Relaxed structures from a DFT study of Si on P's site at the In core of the 90° Shockley partial in InP (F-43m)

They can include metastable forms and reference structures, such as a clean host or a free molecule. Learned potentials proposed many of the starting structures, and made any amorphous part.

The defect in the dipole's cell (In288P287Si, charge -1), relaxed in r2SCAN:
576
Lattice="20.4103 -20.5032 0.021 22.9027 20.5032 -0.0398 0 0 16.707" pbc="T T T"
P 21.263 -17.52 0.04
In 23.655 -16.659 0.032
P 16.291 -14.093 0.03
P 23.535 -14.101 0.017
In 18.708 -13.241 0.023
In 25.921 -13.22 0.013
P 11.416 -10.686 0.027
P 18.675 -10.676 0.016
P 25.885 -10.667 0.004
In 13.835 -9.806 0.016
In 21.089 -9.825 0.008
P 21.127 -7.263 0.006
In 8.947 -6.398 0.013
In 16.311 -6.392 0.015
In 30.706 -6.415 -0.001
P 37.696 -3.905 0.01
P 16.437 -3.83 0.026
In 3.966 -3.002 0.014
In 18.887 -2.985 0.011
P 19.269 -0.442 0.047
P 39.794 -0.443 -0.006
In 21.693 0.443 -0.004
P 36.905 2.934 0.029
P 22.047 2.989 -0.008
In 39.315 3.847 0.009
In 17.382 3.918 -0.011
P 31.886 6.342 0.021
P 24.589 6.416 -0.013
P 17.442 6.458 -0.006
In 34.312 7.231 0.001
In 19.834 7.299 -0.012
In 27.016 7.253 -0.011
P 19.835 9.847 -0.001
P 27.046 9.815 -0.009
In 15.047 10.661 0.011
In 22.236 10.693 -0.008
In 29.47 10.66 0.001
P 22.182 13.246 -0.001
P 29.436 13.225 -0.016
In 17.395 14.057 -0.003
In 24.585 14.092 -0.012
P 24.463 16.647 -0.012
In 19.648 17.502 -0.004
P 3.612 -0.453 0.079
In 1.198 0.432 0.064
In 31.887 3.757 0.061
P 15.007 13.201 0.055
In 33.202 -3.07 0.221
In 14.508 0.61 0.19
P 33.95 -0.606 0.833
In 11.99 0.673 1.385
P 35.977 -0.609 1.806
P 29.985 -0.495 1.918
P 27.207 -3.863 2.047
P 12.681 -3.7 2.002
In 29.608 -3.037 2.043
In 25.35 0.442 1.966
P 25.692 2.986 2.046
P 11.453 3.125 1.967
In 6.836 3.841 2.049
In 28.159 3.806 2.041
In 13.807 4.016 2.014
In 9.082 7.283 2.042
P 17.653 -17.509 2.129
In 20.059 -16.654 2.123
P 19.925 -14.097 2.109
P 27.119 -14.108 2.085
In 15.028 -13.282 2.116
In 22.328 -13.247 2.101
P 15.031 -10.696 2.107
P 22.288 -10.689 2.093
P 29.454 -10.682 2.078
In 31.861 -9.884 2.075
In 10.212 -9.797 2.117
In 17.455 -9.832 2.105
In 24.687 -9.828 2.088
P 31.841 -7.355 2.07
P 17.501 -7.261 2.109
P 24.713 -7.273 2.08
P 10.221 -7.213 2.1
In 19.928 -6.41 2.095
In 27.112 -6.418 2.071
In 12.646 -6.29 2.057
P 5.208 -3.857 2.109
P 20.068 -3.848 2.099
In 36.512 -3.117 2.115
In 7.63 -3.001 2.115
In 22.495 -2.974 2.068
In 15.203 -2.941 2.093
P 22.899 -0.431 2.055
In 4.829 0.421 2.143
In 40.882 0.442 2.106
P 4.455 2.967 2.091
P 18.47 2.983 2.092
In 35.55 3.696 2.095
In 20.875 3.855 2.085
P 35.508 6.302 2.082
P 20.988 6.414 2.084
P 28.236 6.376 2.067
P 13.854 6.533 2.066
In 30.674 7.219 2.11
In 16.263 7.303 2.081
In 23.396 7.272 2.08
P 16.251 9.839 2.098
P 23.425 9.83 2.085
P 30.698 9.8 2.089
In 18.641 10.695 2.092
In 25.839 10.676 2.082
P 18.58 13.242 2.104
P 25.799 13.237 2.082
In 20.971 14.098 2.089
In 28.215 14.085 2.077
P 20.841 16.651 2.092
In 23.23 17.509 2.075
P 22.893 20.06 2.085
In 34.226 -6.53 2.194
P 7.279 -0.447 2.167
P 15.714 -0.421 2.211
In 18.139 0.434 2.159
P 33.025 2.876 2.208
P 34.162 -4.002 2.345
In 32.306 0.399 2.516
Si 11.444 -0.303 3.831
In 28.799 0.414 3.979
P 30.617 -4.082 4.113
In 26.061 -2.99 4.129
In 11.425 -2.879 4.125
P 26.404 -0.444 4.1
P 39.582 -0.432 4.111
In 37.08 0.406 4.116
In 8.665 0.492 4.112
P 8.023 2.992 4.145
P 14.87 3.058 4.133
In 24.492 3.842 4.143
In 10.352 3.951 4.099
P 10.287 6.483 4.135
P 21.269 -17.524 4.206
In 23.666 -16.67 4.193
P 16.279 -14.113 4.199
P 23.524 -14.117 4.186
In 18.696 -13.257 4.193
In 25.917 -13.266 4.171
P 11.416 -10.701 4.201
P 18.671 -10.694 4.187
P 25.857 -10.716 4.172
In 28.249 -9.871 4.166
In 13.825 -9.785 4.184
In 21.083 -9.84 4.18
P 21.125 -7.28 4.175
P 28.234 -7.335 4.161
P 13.847 -7.196 4.161
In 30.649 -6.596 4.164
In 8.985 -6.36 4.195
In 16.293 -6.373 4.194
In 23.53 -6.412 4.164
P 23.655 -3.856 4.151
P 37.672 -3.866 4.242
P 8.964 -3.787 4.186
P 16.397 -3.805 4.201
In 3.949 -3.013 4.194
In 18.866 -2.975 4.182
P 3.601 -0.463 4.185
P 19.289 -0.436 4.242
In 1.177 0.426 4.195
In 21.736 0.433 4.17
In 14.416 0.535 4.202
P 29.344 2.933 4.151
P 22.063 2.982 4.16
P 36.858 2.962 4.171
In 39.294 3.824 4.162
In 17.3 3.858 4.169
P 31.87 6.349 4.222
P 17.399 6.415 4.178
P 24.602 6.404 4.159
In 27.028 7.248 4.158
In 34.31 7.212 4.177
In 12.674 7.324 4.163
In 19.8 7.272 4.173
P 19.819 9.828 4.183
P 27.06 9.815 4.165
P 12.647 9.851 4.163
In 15.059 10.639 4.197
In 22.22 10.685 4.175
In 29.482 10.674 4.176
P 15.023 13.166 4.24
P 22.169 13.241 4.18
P 29.467 13.248 4.163
In 17.383 14.088 4.198
In 24.573 14.088 4.169
P 24.446 16.644 4.166
In 19.621 17.53 4.169
In 31.843 3.77 4.286
In 32.913 -3.137 4.412
P 32.189 -0.65 4.928
P 30.148 -0.667 5.859
In 27.088 -6.456 6.249
P 27.144 -3.906 6.226
P 12.685 -3.73 6.237
In 29.546 -3.156 6.185
In 22.506 -2.985 6.247
P 7.294 -0.414 6.151
P 22.91 -0.444 6.246
P 36.056 -0.45 6.245
In 4.838 0.417 6.216
In 25.329 0.446 6.227
In 40.805 0.425 6.223
In 11.446 0.674 6.195
P 4.457 2.964 6.248
P 25.679 2.99 6.238
In 6.834 3.845 6.236
In 20.875 3.844 6.243
In 28.132 3.827 6.227
In 9.081 7.285 6.227
In 23.401 7.264 6.247
In 28.221 14.089 6.25
In 23.219 17.524 6.249
P 22.867 20.073 6.22
P 17.619 -17.518 6.293
In 20.034 -16.673 6.285
P 19.909 -14.112 6.283
P 27.117 -14.106 6.257
In 22.314 -13.262 6.272
In 15.067 -13.243 6.29
P 15.047 -10.669 6.268
P 22.272 -10.703 6.27
P 29.45 -10.681 6.256
In 31.853 -9.866 6.278
In 10.216 -9.813 6.297
In 17.47 -9.825 6.274
In 24.67 -9.843 6.255
P 17.515 -7.261 6.264
P 24.687 -7.291 6.255
P 31.829 -7.34 6.278
P 10.22 -7.226 6.287
In 34.222 -6.514 6.337
In 19.939 -6.412 6.263
In 12.649 -6.321 6.265
P 20.079 -3.855 6.253
P 5.218 -3.85 6.278
In 7.634 -2.971 6.254
In 36.444 -2.983 6.317
In 15.182 -2.912 6.29
In 18.01 0.444 6.286
P 18.456 2.982 6.255
P 11.469 3.179 6.268
In 35.637 3.812 6.301
In 13.878 3.973 6.277
P 20.991 6.406 6.255
P 28.23 6.391 6.253
P 35.556 6.384 6.267
P 13.853 6.5 6.255
In 30.668 7.234 6.304
In 16.257 7.302 6.276
P 16.247 9.839 6.295
P 23.43 9.825 6.257
P 30.695 9.81 6.272
In 18.635 10.703 6.271
In 25.844 10.673 6.254
P 25.805 13.237 6.253
P 18.574 13.251 6.289
In 20.962 14.117 6.264
P 20.828 16.67 6.261
P 34.144 -3.996 6.422
P 15.492 -0.345 6.372
P 33.195 2.964 6.36
In 33.63 0.451 6.695
In 29.154 0.397 8.14
P 10.593 -0.491 8.245
P 26.624 -0.441 8.229
In 25.907 -13.234 8.33
P 25.862 -10.687 8.341
In 28.256 -9.84 8.34
P 28.252 -7.301 8.342
P 13.88 -7.241 8.332
In 23.533 -6.406 8.348
P 30.649 -3.955 8.318
P 16.446 -3.83 8.33
P 23.67 -3.845 8.338
In 11.298 -2.99 8.287
In 18.898 -2.984 8.342
In 26.082 -2.964 8.321
P 3.677 -0.428 8.335
P 19.294 -0.442 8.313
P 39.692 -0.431 8.336
In 1.213 0.421 8.326
In 21.719 0.439 8.308
P 29.402 2.948 8.283
P 7.965 2.996 8.345
P 22.057 2.986 8.332
In 24.485 3.855 8.325
P 24.596 6.412 8.339
P 10.263 6.494 8.329
In 27.024 7.248 8.344
In 12.667 7.301 8.35
In 19.841 7.308 8.347
P 12.652 9.83 8.339
P 27.052 9.813 8.347
In 22.24 10.707 8.344
P 29.44 13.228 8.346
P 22.186 13.262 8.345
In 24.59 14.108 8.34
P 24.472 16.666 8.329
In 19.6 17.528 8.349
P 21.259 -17.531 8.364
In 23.653 -16.677 8.352
P 16.283 -14.107 8.381
P 23.525 -14.118 8.353
In 18.697 -13.251 8.374
P 11.42 -10.702 8.39
P 18.67 -10.685 8.367
In 13.838 -9.818 8.365
In 21.083 -9.832 8.36
P 21.122 -7.269 8.357
In 30.651 -6.484 8.358
In 8.951 -6.4 8.374
In 16.314 -6.394 8.35
P 8.864 -3.837 8.37
P 37.637 -3.843 8.407
In 3.978 -2.984 8.369
In 37.212 0.342 8.424
In 8.209 0.435 8.368
P 36.876 2.926 8.369
P 15.021 3.128 8.362
In 31.893 3.75 8.44
In 39.282 3.825 8.355
In 17.395 3.929 8.361
In 10.298 3.966 8.378
P 31.888 6.338 8.386
P 17.449 6.468 8.361
In 34.321 7.209 8.374
P 19.841 9.857 8.355
In 15.045 10.68 8.382
In 29.474 10.66 8.362
P 14.99 13.217 8.427
In 17.36 14.119 8.369
In 33.001 -3.055 8.496
In 14.522 0.623 8.584
P 33.655 -0.697 8.882
In 12.083 0.622 9.963
P 12.759 -3.751 10.314
In 25.372 0.432 10.317
P 27.093 -14.054 10.422
In 22.328 -13.253 10.443
P 22.283 -10.694 10.444
P 29.451 -10.65 10.432
In 31.865 -9.858 10.442
In 24.681 -9.834 10.435
P 24.7 -7.279 10.436
P 31.852 -7.332 10.429
In 19.929 -6.404 10.446
In 27.097 -6.423 10.427
In 12.671 -6.333 10.401
P 27.182 -3.871 10.417
P 20.07 -3.84 10.443
In 22.502 -2.971 10.423
In 29.581 -3.039 10.411
In 15.274 -2.936 10.421
P 29.961 -0.507 10.351
P 22.909 -0.428 10.391
In 40.908 0.433 10.4
P 4.407 2.969 10.432
P 18.513 2.99 10.441
P 25.704 2.981 10.398
P 11.45 3.068 10.425
In 28.175 3.795 10.398
In 6.755 3.908 10.401
In 20.907 3.865 10.431
In 13.811 3.977 10.424
P 35.52 6.271 10.449
P 21.006 6.421 10.434
P 28.245 6.37 10.422
P 13.854 6.504 10.445
In 9.062 7.322 10.407
In 16.257 7.301 10.448
In 23.41 7.283 10.43
P 23.436 9.842 10.434
P 30.705 9.797 10.45
In 18.636 10.704 10.441
In 25.849 10.692 10.433
P 18.577 13.25 10.442
P 25.812 13.254 10.431
In 20.967 14.108 10.433
In 28.228 14.112 10.436
P 20.841 16.656 10.421
In 23.227 17.515 10.412
P 22.929 20.068 10.369
P 17.644 -17.515 10.468
In 20.048 -16.662 10.455
P 19.926 -14.102 10.454
In 15.029 -13.29 10.472
P 15.035 -10.7 10.459
In 10.216 -9.794 10.477
In 17.457 -9.828 10.456
P 17.501 -7.254 10.454
P 10.229 -7.202 10.461
In 34.219 -6.422 10.548
P 5.233 -3.828 10.467
In 7.653 -2.936 10.49
In 36.485 -2.871 10.501
P 15.894 -0.442 10.472
P 36.046 -0.39 10.536
In 4.808 0.424 10.473
In 18.266 0.435 10.456
In 35.586 3.642 10.488
In 30.686 7.209 10.48
P 16.247 9.84 10.46
P 34.149 -3.898 10.628
P 7.26 -0.389 10.562
P 33.055 2.831 10.56
In 32.374 0.317 10.775
P 12.372 -0.456 12.271
In 28.791 0.419 12.38
In 37.441 0.412 12.428
In 23.631 -16.664 12.543
P 23.516 -14.109 12.538
In 18.719 -13.239 12.544
In 25.903 -13.246 12.529
P 18.681 -10.676 12.541
P 25.855 -10.697 12.528
In 13.832 -9.791 12.539
In 21.094 -9.828 12.535
In 28.245 -9.845 12.52
P 21.124 -7.267 12.533
P 28.241 -7.312 12.517
P 13.857 -7.203 12.523
In 30.656 -6.566 12.515
In 16.301 -6.372 12.545
In 23.533 -6.406 12.524
In 9.028 -6.265 12.549
P 30.641 -4.053 12.476
P 37.706 -3.857 12.537
P 23.654 -3.848 12.519
P 9.066 -3.653 12.548
In 3.941 -3.002 12.543
In 18.883 -2.966 12.534
In 26.063 -2.987 12.506
In 11.633 -2.916 12.462
P 3.562 -0.456 12.509
P 26.392 -0.439 12.481
In 1.156 0.429 12.513
In 21.767 0.438 12.517
P 29.354 2.935 12.518
P 14.94 2.982 12.485
P 22.084 2.989 12.512
P 7.889 3.111 12.498
In 17.325 3.851 12.519
In 24.508 3.852 12.491
In 39.326 3.852 12.524
In 10.266 3.977 12.502
P 17.414 6.407 12.53
P 24.616 6.416 12.508
P 10.264 6.511 12.485
In 34.318 7.204 12.524
In 12.662 7.323 12.527
In 19.809 7.272 12.52
In 27.04 7.268 12.504
P 19.824 9.825 12.523
P 27.079 9.839 12.514
P 12.648 9.855 12.522
In 15.052 10.671 12.548
In 22.223 10.687 12.521
In 29.503 10.712 12.526
P 22.171 13.241 12.521
P 29.508 13.297 12.516
In 17.393 14.107 12.535
In 24.572 14.091 12.516
P 24.442 16.645 12.507
In 19.664 17.527 12.524
P 21.239 -17.523 12.553
P 16.307 -14.088 12.555
P 11.421 -10.704 12.556
P 16.416 -3.803 12.555
P 19.332 -0.431 12.59
P 39.871 -0.427 12.553
In 14.751 0.411 12.574
P 36.929 2.961 12.571
In 31.879 3.71 12.641
P 31.887 6.31 12.583
P 15.022 13.205 12.579
In 32.944 -3.093 12.732
In 8.386 0.593 12.682
P 32.272 -0.61 13.366
In 10.852 0.604 13.98
P 30.202 -0.628 14.248
P 36.258 -0.456 14.527
P 11.446 3.045 14.537
P 19.926 -14.093 14.641
P 27.093 -14.065 14.629
In 15.08 -13.231 14.64
In 22.331 -13.247 14.634
P 15.053 -10.658 14.63
P 22.285 -10.688 14.627
P 29.452 -10.648 14.608
In 10.216 -9.795 14.637
In 17.475 -9.814 14.63
In 24.685 -9.831 14.621
In 31.858 -9.838 14.628
P 24.706 -7.276 14.615
P 31.851 -7.306 14.627
P 10.228 -7.205 14.632
P 17.512 -7.249 14.628
In 19.937 -6.402 14.623
In 27.107 -6.435 14.61
In 12.663 -6.321 14.632
P 5.203 -3.862 14.621
P 27.193 -3.884 14.595
P 20.069 -3.843 14.622
P 12.731 -3.734 14.643
In 29.598 -3.113 14.551
In 22.496 -2.977 14.61
In 36.537 -3.003 14.623
In 7.611 -2.943 14.606
P 7.002 -0.451 14.589
P 22.88 -0.433 14.627
In 4.639 0.418 14.632
In 25.294 0.46 14.588
In 40.983 0.455 14.634
P 4.392 2.976 14.617
P 18.486 2.983 14.61
P 25.675 3.001 14.596
In 20.893 3.85 14.596
In 28.127 3.849 14.571
In 35.686 3.834 14.646
In 6.757 3.889 14.61
In 13.831 3.881 14.577
P 13.844 6.432 14.589
P 20.998 6.41 14.605
P 28.229 6.409 14.604
P 35.568 6.399 14.625
In 30.672 7.236 14.639
In 9.063 7.317 14.573
In 16.236 7.277 14.614
In 23.405 7.268 14.595
P 16.24 9.821 14.63
P 23.43 9.827 14.606
P 30.7 9.816 14.619
In 18.634 10.678 14.613
In 25.843 10.673 14.602
P 18.588 13.224 14.614
P 25.799 13.233 14.601
In 20.974 14.095 14.616
In 28.213 14.087 14.596
P 20.855 16.645 14.615
In 23.239 17.514 14.607
P 22.985 20.071 14.617
P 17.649 -17.506 14.667
In 20.054 -16.652 14.655
In 34.245 -6.474 14.687
In 15.228 -2.922 14.666
In 18.109 0.44 14.673
P 33.255 2.922 14.747
P 34.202 -3.937 14.762
P 15.654 -0.383 14.799
In 33.919 0.432 15.057
P 10.569 -0.451 16.319
In 29.097 0.433 16.46
In 11.269 -2.915 16.635
P 26.595 -0.428 16.583
In 37.385 0.39 16.611
P 29.39 2.972 16.631
In 10.281 3.944 16.598
P 10.257 6.479 16.646
In 28.281 -9.809 16.702
P 28.303 -7.258 16.698
P 13.873 -7.228 16.709
In 23.538 -6.401 16.702
P 30.788 -3.857 16.677
P 8.857 -3.84 16.702
P 23.674 -3.84 16.693
In 26.084 -2.957 16.669
In 8.188 0.376 16.657
P 7.955 2.956 16.656
P 15.008 3.112 16.686
In 24.474 3.861 16.682
In 12.66 7.286 16.663
P 12.651 9.819 16.676
